Simulation summary

Crystal, Symmetry, Theory, DOS within ~0.4 eV of EF [states/eV per atom]
Sr2ZnAl3, "Cm, no. 8", GGA-PBEsol, 0.455